Computed values

With r2SCAN+rVV10, we obtain for hexagonal NbWS2Te2 in P-6m2, #187 a unit-cell edge length a of 3.331 angstrom, a unit cell dimension c of 13.74 angstrom, a density of 7.494 g/cm3, an average distance from each atom to its closest neighbor of 2.618 angstrom, a minimum distance from S to its nearest neighbors of 2.448 angstrom and a longest center-to-vertex distance in the S coordination polyhedron of 2.448 angstrom.
Calculations on orthorhombic Ni3Ag3Al2 in Pmm2, #25 (+2% biaxial strain in the (001) plane) with GGA-PBE yield a unit-cell edge length a of 4.431 angstrom, a lattice parameter b of 5.632 angstrom, a unit cell dimension c of 4.627 angstrom, a density of 7.962 g/cm3, an average distance from each atom to its closest neighbor of 2.639 angstrom and a minimum distance from Ni to its nearest neighbors of 2.556 angstrom.